First-principles data

* BeMnAl2O6 (space group Pnma): HSE06 net magnetic moment μ 0.0 μB per atom
* Cu5SeS4 (space group P-3m1): r2SCAN+rVV10 calculated E_gap 0.0 eV
* FeSbO3 (space group Pnma): r2SCAN+U density 6.36 g/cc
* Be2(BO3)(NO3) (space group P21): r2SCAN formation energy from the elements -1.9 eV/atom
* YV5Co3 (space group P-3m1): r2SCAN density 6.94 g/cc, formation energy ΔE_cp relative to the most competing phases 169 meV atom⁻¹, energy of cohesion 4.61 eV/atom, density of states at the Fermi level 0.74 per eV per atom
* OsIrB2 (space group P-6m2): r2SCAN shear modulus μ 124.4 GPa, elastic modulus 334 GPa
* Li23PdTe12 (space group P-4m2): r2SCAN density 3.64 g/cc, formation energy ΔE_cp relative to the most competing phases 28 meV atom⁻¹, energy of cohesion 3.01 eV/atom, density of states at the Fermi level 0.12 per eV per atom
* InVO4 (space group P21/c): DD-RSH-CAM with spin-orbit coupling calculated E_gap 4.4 eV